compound, symmetry, system, functional, remark, result
cubic TaC, "Fm-3m, no. 225", "copper diffusing by the vacancy mechanism, substitutional on the C site, paired with a C vacancy, chemical potentials limited by the elemental phases or spontaneous vacancy formation, competing compounds neglected", DFT-r2SCAN, this method missed its lab check; diffusion in real samples may be far faster, diffusion activation energy at the equilibrium vacancy concentration under Ta-rich conditions 2.74 eV; diffusion activation energy at the equilibrium vacancy concentration under C-rich conditions 3.38 eV
MoO(NH2)Cl2* decomposition to MoO(NH)Cl2* + H* over Mo/N-terminated β-Mo2N(001), -, -, harmonic transition-state theory on r2SCAN+rVV10//rev-vdW-DF2, the same calculation in rev-vdW-DF2 missed its lab check on barriers, log₁₀ of the forward rate constant k_f (s⁻¹) at 200 °C -0.4; log₁₀ of the forward rate constant k_f (s⁻¹) at 300 °C 2.0; log₁₀ of the forward rate constant k_f (s⁻¹) at 400 °C 3.7; log10 of the reverse reaction rate per site in s⁻¹ at unit coverages and 300 °C 1.6
free-standing (-111) slab of monoclinic (P21/c) Hf0.5Zr0.5O2 with 3 cation layers, -, "alternately stacked Hf and Zr planes, 2 F replacing one O at a coverage of 4 substitution(s) per 44 Å² cell on each face", r2SCAN+rVV10, not checked against measurements, "effective CN in cation plane 1, numbered from the surface inward and averaged over both faces 6.6; effective CN in cation plane 2, numbered from the surface inward and averaged over both faces 6.7"
"Ru(0001)-p(2×2)-O (θ = 1/4, hcp sites)", -, "Cl atom (in Cl4Si2; bonded to Si, and to Ru of the surface; Cl-Si 2.21 Å, Cl-surface Ru 2.53 Å) of reacted Si2Cl6 (split into Cl4Si2 (on O and Ru) and 2 × Cl (on Ru)), adsorption density 0.99 nm⁻²", r2SCAN on r2SCAN+rVV10 geometries, other products may be lower, initial-state Bader charge of Cl (no core hole) -0.64 e; Bader charge of Cl with the core hole (hole charge included) -0.06 e; adsorbate Bader electron gain in the core-hole state (overstates charge transfer) 0.70
amorphous 2:1:2 indium-gallium-zinc oxide, -, "O atom (bonded to 2 Ga and 2 Zn; 2.64 Å from the defect) at an O vacancy holding one H (charge +1; as H on metal; the missing O was bonded to 1 In and 2 Ga; nearest metals Ga at 2.1 Å, Ga at 2.4 Å, In at 2.7 Å, Zn at 3.2 Å and Zn at 3.2 Å)", LAK on r2SCAN geometries, such values missed their lab check; a learned potential made the glass, ¹⁷O NMR quadrupolar coupling parameter C_Q 2.63 MHz
AlN in the NaCl (B1) structure containing 4.17% magnesium and 4.17% silicon on the metal sites, -, "zero pressure, one Al44Mg2Si2N48 SQS", DFT-r2SCAN, the same calculation in r2SCAN+rVV10 missed its lab check, E − E_wz 357.6 meV per formula unit
ion-pair process e⁻ + C2F3 → [CF2]⁻ + [CF]⁺ + e⁻ (gas phase), -, parent molecule: trifluorovinyl radical, ωB97M-V//ωB97X-D3(BJ), not checked against measurements, thermochemical reaction threshold ΔE(0 K) 11.62 eV
"H/Ge(100), coverage 7.8 H nm⁻², adsorbed on the clean p(2×2) buckled-dimer reconstruction", -, 1.28 nm² surface cell, HSE06//r2SCAN+rVV10, "a rebuilt layer, which a real surface needn't reach; r2SCAN+rVV10 missed its lab check on level shifts", highest occupied state of the slab relative to the vacuum level -5.10 eV; vacuum-aligned CBM energy of the slab -3.20 eV
dissociation of CdBr2 into CdBr and Br in the gas phase, -, -, ωB97M-V//ωB97X-D3(BJ), not checked against measurements, BDE at 0 K 3.42 eV
the aqueous cleavage of the Si-N bond of Si(OH)3-N(SiH3)2 (a cluster model of silicon nitride) by acid hydrolysis with H3O⁺, -, "3 further explicit waters, etchant at 1 mol/L, associative path", r2SCAN-D4/SMD//B3LYP-D4, this method missed its lab check; ωB97M-V's Si-N barriers are far below those from measured etch rates, "effective activation Gibbs energy at 25 °C (maximum rise above the lowest preceding minimum, reactants included) 71.9 kJ mol⁻¹; decadic logarithm of the Eyring–Polanyi rate per bond in s⁻¹ at 25 °C with etchant at 1 mol dm⁻³ 0.2"
hydroxylated wurtzite ZnO(0001) (5.6 bridging OH/nm²), -, "Cl atom (in Cl3Hf; bonded to Hf, and to Zn of the surface; one of 2 alike) of the adsorbed product of the step O-H* + HfCl4 → O-HfCl3* + HCl, adsorption density 0.92 nm⁻²", r2SCAN ΔSCF on r2SCAN+rVV10 geometries, "its lab check passed, but had no case like this; the slab has an unscreened polarization field; the slab's own field lowers the top's lines by roughly 0.2 eV against the substrate's; the product may have lower forms", "Cl 2p3/2 core-level binding energy (CLBE, from the surface's pre-adsorption vacuum level, aligned to one measured peak) 201.97 eV"
"initially bare bixbyite In2O3(111), after replacing 3.4 O per nm² by S", -, 1.78 nm² surface cell, HSE06//r2SCAN+rVV10, -, E_VBM − E_vac for the upper half of the slab -7.20 eV; conduction band edge of the slab's upper half on the absolute (vacuum) scale -5.27 eV
dissociation of SiHCl3 into SiHCl2 and Cl in the gas phase, -, -, ωB97M-V//ωB97X-D3(BJ), not checked against measurements, BDE at 0 K 4.79 eV
gas-phase dissociation Sb(OMe)3⁺ → Sb(OMe)2 + OCH3⁺ (rearranged), -, -, ωB97M-V//ωB97X-D3(BJ), not checked against measurements, ΔE_diss(0 K) 1.23 eV
"GaN (wurtzite), Nd content 8.33% of cation sites", -, "zero pressure, one Ga44Nd4N48 SQS", r2SCAN+rVV10, -, volume per cation 23.83 Å3; c/a 1.615; mean wurtzite internal parameter u 0.3790
amorphous 2:2:1 indium-gallium-zinc oxide, -, "O atom (bonded to 1 In, 1 Ga and 1 Zn at 1.84 to 2.20 Å), defect-free, melt-quenched sample 7", r2SCAN with semicore states, such values missed their lab check; a learned potential made the glass, ¹⁷O NMR quadrupolar coupling parameter C_Q -3.27 MHz
clean Si(100) surface with the p(2×2) buckled-dimer reconstruction, -, "one impact of a neutral 25 eV Cl atom, normal incidence, aimed 0.1 Å from the topmost Si atom, impact parameters 0.10 Å to top-layer Si and 1.82 Å to Si lying 1.4 Å below the top, slab temperature 0 K, depth measured from the topmost host atom (negative above it)", r2SCAN molecular dynamics, "one trajectory, not a mean", projectile depth in the 0.8 fs snapshot -3.76 Å; projectile depth in the 6.1 fs snapshot -3.13 Å; projectile depth in the 11.3 fs snapshot -2.50 Å; projectile depth in the 16.4 fs snapshot -1.87 Å; projectile depth in the 22.2 fs snapshot -1.26 Å; projectile depth in the 23.3 fs snapshot -1.19 Å
the gas-phase reaction HF + SiH(OSiH3)3 → H2 + SiF(OSiH3)3, -, second reactant: a molecular model of a hydride; surface modeled: silica, ωB97X-D3(BJ), -, ΔS_rxn at 298 K and 1 bar -21.4 J/(mol K); zero-point energy correction to the reaction enthalpy -13.1 kJ mol⁻¹
In_4 cluster on the clean ZrN(100) surface, -, "lowest-energy isomer identified, without surface reaction", RPBE, the same calculation in r2SCAN+rVV10 missed its lab check, "binding energy per atom relative to isolated adatoms (positive = bound) 0.38 eV; single-atom removal energy, referenced to an isolated adatom on the surface 0.66 eV; binding energy per atom relative to free atoms (positive = bound) 1.99 eV; fragmentation energy into adsorbed clusters of 2 and 2 atoms 0.40 eV"
SF6 on unpassivated C54-TiSi2(001), -, "coverage 0.64 per nm², reacted: split into SF3 (on Si) and 3 × F (on Ti), 3 S-F bonds opened", r2SCAN+rVV10, "the thin slab distorts; the surface is metastable, as it has a lower form", nonlocal dispersion contribution to the adsorption energy -0.27 eV
amorphous 3:2:1 indium-gallium-zinc oxide, -, "Ga atom (bonded to 4 O; 3.84 Å from the defect) at an O vacancy (charge 0; the missing O was bonded to 2 In, 1 Ga and 1 Zn; nearest metals Zn at 1.7 Å, Ga at 1.7 Å, In at 2.6 Å, In at 3.0 Å and In at 3.7 Å)", HSE06 on r2SCAN geometries, such values missed their lab check; a learned potential made the glass, ⁷¹Ga QCC (C_Q) -15.2 MHz
orthorhombic IrZr, "Cmcm, no. 63", "at the r2SCAN equilibrium geometry, lattice constants ordered a < c < b", r2SCAN + spin-orbit coupling + Boltzmann transport with a constant mean free path, the same calculation in r2SCAN missed its lab check; a component's sign depends on the scattering that is assumed; so anisotropic that a polycrystal's value can lie far from the mean, "ordinary low-field Hall coefficient R_H for B ∥ a at 295 K (negative for electrons) 11.7 ×10⁻¹⁰ m³/C; ordinary Hall coefficient for B ∥ b and ω_cτ ≪ 1 at 295 K (R_H < 0 for electrons) 0.998 ×10⁻¹⁰ m³/C; low-field ordinary Hall coefficient R_H at 295 K for B ∥ c 3.47 ×10⁻¹⁰ m³/C; ordinary R_H at 295 K (low-field limit, directional average, negative if electron-like) 5.38 ×10⁻¹⁰ m³/C"
HfO2 on In2O3 (both amorphous), -, O atom (bonded to 3 In at 2.05 to 2.12 Å; 4.1 Å into the amorphous In2O3 from the interface) in a stack, DFT-HSE06, one small model of the interface, IAO-derived net atomic charge q(O) in the ground state -0.85 e
baddeleyite-type HfO2, -, "complex formed by a tin dopant on a hafnium site and the oxygen self-interstitial, charge 0, on the O site with 3 Hf at 2.04 to 2.14 Å, atom: Hf with 8 O at 2.07 to 2.28 Å, 2.2 Å from the defect", HSE06 ΔSCF on r2SCAN geometries, "such values missed their lab check, which had only other elements; the frozen core may make Hf's shifts 10 to 20% too large", Hf 4f core-level shift (CLS) referenced to the ideal bulk crystal 0.23 eV
excess fluorine atom in a-WN, -, "avg. over cells, w/o ZPE", PBEsol on rescaled r2SCAN geometries, not checked against measurements; a cell of the glass isn't fully settled; for H in metallic glasses such barriers are mostly above the measured ones; a learned potential made the glass, "E_a,perm (per atom, vs. F2 gas) 0.20 eV; diffusion energy barrier 2.72 eV"
Ir(MeCp)(chd) adsorbed on Ir(111), -, "chd: 1,3-cyclohexadiene", detailed balance with unit sticking on r2SCAN+rVV10//rev-vdW-DF2, the same calculation in rev-vdW-DF2 missed its lab check on binding energies, common logarithm of the desorption rate coefficient k_des in s⁻¹ at 200 °C 1.8; common logarithm of the desorption rate coefficient k_des in s⁻¹ at 300 °C 4.6; common logarithm of the desorption rate coefficient k_des in s⁻¹ at 400 °C 6.6
amorphous Al2O3 with 7.2×10¹⁴ OH/cm², -, "Mo(CO)6 adsorbed on a full inhibitor layer of benzenethiol (bound by PhSH + OH* → C6H5S* + H2O; 2.7 per nm²), 1.11 nm² supercell", r2SCAN+rVV10, one patch of a glass that a learned potential made; the slab has a lower form, minimum O(molecule)–H(surface) distance 2.49 Å; precursor Mo height relative to the top of the undisturbed layer (highest heavy atom) -0.5 Å; q_Bader of the adsorbed molecule -0.06 e
vacancy of Se beside a vacancy of Se across the layer in free-standing monolayer GeSe (puckered), -, -, DFT-HSE06, the same atoms are lower as another defect; not checked against measurements, "uncharged defect formation energy with solid selenium as the reservoir 3.44 eV; E_form of the neutral defect, Ge-rich 2.72 eV; E_form of the neutral defect, Se-rich 3.44 eV"
amorphous 3:1:2 indium-gallium-zinc oxide, -, "O atom (bonded to 4 In; 2.94 Å from the defect) at an O vacancy (charge 0; the missing O was bonded to 2 In and 1 Ga; nearest metals In at 1.7 Å, In at 1.9 Å, Ga at 2.3 Å, In at 3.3 Å and In at 3.7 Å)", HSE06 on r2SCAN geometries, "such values missed their lab check; a learned potential made the glass; it may ionize in a larger cell; the sign means little, as η is near 1", ¹⁷O NMR quadrupolar coupling parameter C_Q 2.14 MHz
amorphous 2:1:1 indium-gallium-zinc oxide, -, "O atom (bonded to 1 In, 2 Ga and 1 Zn at 1.91 to 2.31 Å), defect-free, melt-quenched sample 1", DFT-r2SCAN, such values missed their lab check; a learned potential made the glass, ¹⁷O NMR quadrupolar coupling parameter C_Q 2.59 MHz; asymmetry η_Q of the quadrupole coupling tensor 0.78
amorphous 1:2:1 indium-gallium-zinc oxide, -, "O atom (bonded to 1 In and 2 Ga; 2.85 Å from the defect) at interstitial H (charge -1; as a hydroxyl; nearest metals Ga at 2.3 Å, In at 2.5 Å, Ga at 2.6 Å, In at 2.8 Å and Ga at 2.9 Å)", LAK on r2SCAN geometries, "such values missed their lab check; a learned potential made the glass; it may ionize in a larger cell; metals trap two of the electrons, and in HSE06 such forms are almost never as stable as charge +1; includes a lasting rearrangement of the glass", ¹⁷O NMR quadrupolar coupling parameter C_Q 4.98 MHz
AgCl(100), -, "reaction Ag(CF3COO)* → Ag vacancy + Ag(CF3COO)(g) at a top Ag atom (originally bonded to 4 Cl), 1.81 nm² surface cell", HSE06-D3(BJ)//r2SCAN+rVV10, "not checked against measurements; the whole slab distorted, so it may not be the real surface", desorption energy of the volatile etch product 2.55 eV